Computed values

crystal; symmetry; method; E(VB) − E(VB−1) [eV]
Sr2AgAuO4; C2/m; r²SCAN; 0.24
Dion–Jacobson layered perovskite CsBa2Ta3O10; -; r²SCAN; 0.00
CaSnGe2O6; C2/c; r²SCAN; 1.09
HfZrO4; P21; r²SCAN; 0.05
Li2MgGeO4; Pmn21; r²SCAN; 0.00
K3TmSb2O6; P-3m1; r²SCAN; 0.57
SmTbO2Te; I4mm; r²SCAN; 1.22
C17H15BF2N2O2; P-1; r²SCAN+rVV10; 0.09
PdF4; P212121; r²SCAN; 0.00
Cs2TiI5Br; I4mm; r²SCAN+rVV10; 0.00
Rb2La2TiS6; C2/m; r²SCAN+rVV10; 0.00
Pb3MgCl8; R-3m; r²SCAN+rVV10; 0.02